First-principles data

* Mo5Ge3(110) on AlAsO4(01-12): r2SCAN+rVV10 (remark: this method failed a lab check: work of separation) work of separation 1.78 J m⁻²
* Sr2TiO4(001) on top of MgO(100): r2SCAN+rVV10 with HSE06 band edges hole barrier from Sr2TiO4 into MgO 0.358 eV, electron barrier from MgO into Sr2TiO4 -2.80 eV
* ZrNI/In2Se3-up bilayer: HSE06 with r2SCAN's spin-orbit shift (remark: unreliable, as it has next to no gap) calculated band gap E_g of In2Se3-up 1.50 eV, calculated band gap E_g of ZrNI 1.17 eV
* AgAuF4(110) on top of GaAs(110): r2SCAN+rVV10 with HSE06 band edges hole barrier from AgAuF4 into GaAs -1.77 eV, electron barrier from GaAs into AgAuF4 -0.775 eV
* InOBr/BiITe bilayer: r2SCAN+rVV10 binding energy per unit area 9.90 meV Å⁻², interlayer spacing 3.58 Å, interfacial dipole step ΔV 0.0201 eV
* AlInN2(100) [wurtzite (11-20)] on top of ZnSe(110): r2SCAN+rVV10 with HSE06 band edges hole barrier from AlInN2 into ZnSe -0.428 eV, electron barrier from ZnSe into AlInN2 -0.254 eV
* Fm-3m LaSe(100) on I4/mmm Ba2PbO4(001): r2SCAN+rVV10 with HSE06 band edges (remark: this method failed a lab check: a barrier's change between two metals on one substrate) n-type SBH -0.305 eV, p-type SBH 2.71 eV
* PbS(100) on top of BaZrO3(100), lattice match 3: r2SCAN+rVV10 with HSE06 band edges hole barrier from PbS into BaZrO3 2.49 eV, electron barrier from BaZrO3 into PbS -1.75 eV
* NbB(010) on Ba2ZnBi2(010): r2SCAN+rVV10 minimum atom–atom distance between film and substrate 2.92 Å, interface dipole barrier 1.52 eV
* Im-3m Mo(110) on C2/m Lu2Si2O7(110): r2SCAN+rVV10 minimum atom–atom distance between film and substrate 2.19 Å, interface dipole barrier 1.25 eV
* Mo2N(001) on NbFeSb(100): r2SCAN+rVV10 minimum atom–atom distance between film and substrate 2.59 Å, interface dipole barrier -0.0387 eV
* P31c Si3N4(10-10) on Pna21 ZnGeN2(010): r2SCAN+rVV10 work of separation 2.48 J m⁻², minimum atom–atom distance between film and substrate 1.77 Å, interface dipole barrier 1.82 eV
* orthorhombic InS (space group Pnnm): r2SCAN incompressibility 27 GPa
* Ba2HfS4(001) on Si(100), lattice match 4: r2SCAN+rVV10 minimum atom–atom distance between film and substrate 2.18 Å, interface dipole barrier -2.04 eV
* Cu(100) on PrOI(001): r2SCAN+rVV10 (remark: this method failed a lab check: work of separation) work of separation 0.424 J m⁻²
* LaMg3(100) on Cd2GeAs4(001): r2SCAN+rVV10 minimum atom–atom distance between film and substrate 2.98 Å, interface dipole barrier -1.20 eV
* MgF2(110) on LiBr(110): r2SCAN+rVV10 work of separation 0.483 J m⁻², minimum atom–atom distance between film and substrate 1.82 Å, interface dipole barrier 0.382 eV
* P21/c XeF4(11-1) on R-3m SnSb2Te4(0001): r2SCAN+rVV10 with HSE06 band edges hole barrier from XeF4 into SnSb2Te4 -4.36 eV, electron barrier from SnSb2Te4 into XeF4 0.0664 eV
* Ta(110) on ZrO2(100) (polar orthorhombic hafnia structure): r2SCAN+rVV10 (remark: this method failed a lab check: a work of adhesion's change between two substrates) work of separation 2.67 J m⁻², work of adhesion (limited to the metal's work of cohesion) 2.67 J m⁻², equilibrium wetting angle θ_eq 93.8 degrees
* KY(CO3)2 (space group C2/c): r2SCAN ρ 3.17 g/cm³, formation energy with respect to competing phases -46 meV atom⁻¹, E_coh 6.05 eV per atom
* tetragonal V5Se4 (space group I4/m): PBEsol volume 15.3 Å^3/atom
* ZrGeTe4(010) on InSb(110): r2SCAN+rVV10 work of separation 0.192 J m⁻², minimum atom–atom distance between film and substrate 3.06 Å, interface dipole barrier 0.276 eV
* Ge(110) on CaTiO3(001): r2SCAN+rVV10 work of separation 1.14 J m⁻², minimum atom–atom distance between film and substrate 1.92 Å, interface dipole barrier 1.30 eV
* AuSn(0001) on Au2O3(010), lattice match 2: r2SCAN+rVV10 (remark: this method failed a lab check: work of separation) work of separation 2.62 J m⁻²